compound  system  method  remark  ¹⁷O QCC (C_Q) [MHz]
amorphous In-Ga-Zn-O (In:Ga:Zn = 3:1:2)  O atom (bonded to 1 In, 1 Ga and 1 Zn; 3.04 Å from the defect) at an O vacancy (charge 0; the missing O was bonded to 2 In, 1 Ga and 1 Zn; nearest metals In at 1.5 Å, In at 1.7 Å, Ga at 2.3 Å, Zn at 2.9 Å and Ga at 3.4 Å)  HSE06 on r²SCAN geometries  such values missed their lab check; a learned potential made the glass; includes a lasting rearrangement of the glass  5.03
amorphous In-Ga-Zn oxide (In:Ga:Zn = 1:3:6)  O atom (bonded to 1 In, 1 Ga and 1 Zn; 3.67 Å from the defect) at interstitial H (charge -1; as a hydroxyl; nearest metals Ga at 2.3 Å, Zn at 2.4 Å, Zn at 2.5 Å, Zn at 2.6 Å and Zn at 2.6 Å)  LAK on r²SCAN geometries  such values missed their lab check; a learned potential made the glass; metals trap two of the electrons, and in HSE06 such forms are almost never as stable as charge +1; includes a lasting rearrangement of the glass  4.11